Co2Cu3Al2(11-20) (space group R3m, #160), slab thickness = 3.9 Å by PBEsol → vacuum work function 4.50 eV
CaPdIn2(001) (space group Cmcm, #63), slab thickness = 15.5 Å by PBEsol → vacuum work function 4.09 eV
CaRhBi(010) (space group Pnma, #62), slab thickness = 4.7 Å by r2SCAN → vacuum work function 3.27 eV
NbW4S5Se5 (space group Cm), sheet, 2 layers by rVV10 (remark: doubtful) → vacuum work function 5.64 eV
ZrNiSi (space group I4/mmm), (001) surface, 12.9 Å film by PBEsol → vacuum work function 3.02 eV
HfCoSi(001) (space group Pnma, #62), slab thickness = 10.5 Å by BEEF-vdW → vacuum work function 3.84 eV
Cr2Ta2C3 (space group C2/m), (001) surface, 9.7 Å film by r2SCAN (remark: doubtful) → vacuum work function 4.14 eV
Sc4Pd2AuGa(10-10) (space group R-3m, #166), slab thickness = 5.4 Å by HSE06 → vacuum work function 3.41 eV
MoNi2, (001) slab, approximately 8 Å in thickness, {0001}-oriented in the parent hexagonal frame, copper in place of the outermost nickel by PBEsol → vacuum work function 4.87 eV
CrAl4 (space group I4/m), (001) surface, 10.3 Å film by LDA (remark: doubtful) → vacuum work function 4.44 eV
MgScGa(10-10) (space group P63/mmc, #194), slab thickness = 8.2 Å by r2SCAN+SOC → vacuum work function 3.84 eV
Au3GeSb (space group P-1), (100) surface, 8.5 Å film by PBEsol+D3(BJ) → vacuum work function 4.46 eV
Pt3Ag2(10-11) (space group R-3m, #166), slab thickness = 9.6 Å by optB86b-vdW → vacuum work function 5.25 eV
Sc6RuGa2(10-10) (space group P-62m, #189), slab thickness = 19.8 Å by HSE12 → vacuum work function 3.23 eV
PtPd5(010) (space group C2/m, #12), slab thickness = 12.4 Å by optB86b-vdW → vacuum work function 5.15 eV
SrZnBiSb(100) (space group I4/mmm, #139), slab thickness = 9.0 Å by PBEsol → vacuum work function 3.79 eV
YAuAgIn, (110) slab, roughly 10 Å in thickness, outermost Ag sites occupied by Pd by vdW-DF-C09 → vacuum work function 3.33 eV
Sc4Ga2O, (100) slab, thickness: approx. 8 Å, indexing: ordered cell by r2SCAN-L → vacuum work function 3.10 eV
VOCl (vanadium(III) oxychloride) (space group Pmmn, #59), 2D slab, 2-layer slab by rev-vdW-DF2 → vacuum work function 5.36 eV
HfTiC2, (100) film, about 10 Å thick ({110} on the underlying cubic axes) by PBEsol → vacuum work function 3.64 eV
CeCoSb2 (space group P4/nmm), (100) surface, 6.5 Å film by r2SCAN (remark: doubtful) → vacuum work function 3.85 eV
MgLaRhSi2(100) (space group I-4m2, #119), slab thickness = 6.2 Å by PBEsol → vacuum work function 3.75 eV
Pt4S3Se3Te2 (space group Cm, #8), 2D slab, 2-layer slab by rVV10 (remark: doubtful) → vacuum work function 5.50 eV
Ta2NbRu2Cu, (110) slab, roughly 8 Å in thickness, outermost Ru sites occupied by Ir by r2SCAN → vacuum work function 4.23 eV
Sc2HfGe2 (space group P4/mbm), (100) surface, 10.7 Å film by HSE06 → vacuum work function 3.60 eV
TaSn (space group P213), (001) surface, 8.1 Å film by PBEsol → vacuum work function 4.22 eV
Mg3NiIn3Ge2(10-10) (space group P-62m, #189), slab thickness = 6.3 Å by LDA → vacuum work function 4.41 eV
Fr2PtH2(100) (space group I4/mmm, #139), slab thickness = 6.6 Å by MS-PBEl → vacuum work function 2.26 eV
Sc3Ru2Co, (110) slab, ~9 Å slab cut parallel to {110} of the cubic parent structure, with Rh occupying the outermost Co sites by HSE06 → vacuum work function 4.06 eV
CrGeO4(100) (space group I41md, #109), slab thickness = 9.3 Å by r2SCAN → vacuum work function 6.21 eV
ZrCoGe(001) (space group Pnma, #62), slab thickness = 10.7 Å by r2SCAN → vacuum work function 3.40 eV
HfCrN(100) (space group P4/nmm, #129), slab thickness = 6.2 Å by PBEsol → vacuum work function 3.83 eV